{"formula": "Ta2Pt9Ni", "sg": "P4/mmm", "xc": "HISS", "density of states within about 0.4 eV of the Fermi level [states/eV per atom]": 0.267, "spin polarisation near the Fermi level [%]": -28.12, "largest spin moment on one atom [μB]": 0.992}
{"formula": "Pt12LaB6", "sg": "R-3m", "case": "fixed LaCo12B6 cell", "xc": "GGA-PBEsol", "density of states within about 0.4 eV of the Fermi level [states/eV per atom]": 0.354}
{"formula": "Pd3Ni13", "sg": "P-6m2", "case": "at 10 GPa", "xc": "GGA-PBEsol", "density of states within about 0.4 eV of the Fermi level [states/eV per atom]": 1.531, "spin polarisation near the Fermi level [%]": -61.07, "largest spin moment on one atom [μB]": 0.702}
{"formula": "GaNiCo2", "sg": "P4/mmm", "case": "parallel (FM) spin order", "xc": "GGA-PBEsol", "density of states within about 0.4 eV of the Fermi level [states/eV per atom]": 1.229, "spin polarisation near the Fermi level [%]": -66.80, "largest spin moment on one atom [μB]": 1.358}
{"formula": "Al7Cu6Co", "sg": "P2/m", "case": "under biaxial strain of +0.75% in the (001) plane", "xc": "GGA-PBEsol", "remark": "doubtful: the k-mesh, or the interpolation on it, may be too coarse", "density of states within about 0.4 eV of the Fermi level [states/eV per atom]": 0.262}
{"formula": "CaAg2Se4", "sg": "I41/a", "xc": "r²SCAN", "density of states within about 0.4 eV of the Fermi level [states/eV per atom]": 0.285}
{"formula": "In3Cu2Ag4Au3", "sg": "P3m1", "xc": "r²SCAN", "density of states within about 0.4 eV of the Fermi level [states/eV per atom]": 0.246}
{"formula": "Cd6SSe4Te", "sg": "P3m1", "xc": "GGA-PBEsol", "density of states within about 0.4 eV of the Fermi level [states/eV per atom]": 0.209}
{"formula": "ZrSeS", "sg": "P-4m2", "case": "fixed TiSeS cell", "xc": "r²SCAN", "density of states within about 0.4 eV of the Fermi level [states/eV per atom]": 0.096}
{"formula": "ordered Zr0.2Ti0.8Se2", "sg": "P-3m1", "xc": "r²SCAN", "density of states within about 0.4 eV of the Fermi level [states/eV per atom]": 0.289}
{"formula": "Al7Co5", "sg": "Amm2", "case": "+1.5% [100]/[010] shear strain", "xc": "GGA-PBEsol", "density of states within about 0.4 eV of the Fermi level [states/eV per atom]": 0.820, "spin polarisation near the Fermi level [%]": -10.44, "largest spin moment on one atom [μB]": 0.295, "energy relative to the unstrained cell [meV/atom]": 0.951, "shear stress [GPa]": 1.626}
{"formula": "Ba3NbFe2S9", "sg": "P-3m1", "case": "at 1 GPa", "xc": "OFR2", "density of states within about 0.4 eV of the Fermi level [states/eV per atom]": 0.550, "spin polarisation near the Fermi level [%]": -33.93, "largest spin moment on one atom [μB]": 3.064}